1. Ni<sub>2</sub>CaAs<sub>2</sub> in I4/mmm: r²SCAN shear modulus 46 GPa, Young's modulus (Y) 117 GPa
2. LiCaN in P-62m: r²SCAN shear modulus 47 GPa, Young's modulus (Y) 120 GPa
3. cubic ReO<sub>3</sub>: PBE shear modulus 127 GPa, Young's modulus (Y) 325 GPa; vs experimental value: shear modulus 125.76 GPa (cubic, 293 K, Hill average from single-crystal elastic constants, resonance)
4. Ba2Ti3V2O9 in P4/mmm: PBE shear modulus 98.1 GPa, Young's modulus (Y) 248 GPa
5. YB<sub>8</sub> in R-3m: r²SCAN shear modulus 71 GPa, Young's modulus (Y) 192 GPa
6. VRh3Ir4 in P4/mmm: r²SCAN shear modulus 193.9 GPa, Young's modulus (Y) 486 GPa
7. Al<sub>2</sub>ZnNi<sub>3</sub> in P-3m1: r²SCAN shear modulus 64 GPa, Young's modulus (Y) 172 GPa
8. Li<sub>2</sub>BF<sub>5</sub> in I4<sub>1</sub>/amd: r²SCAN shear modulus 29.8 GPa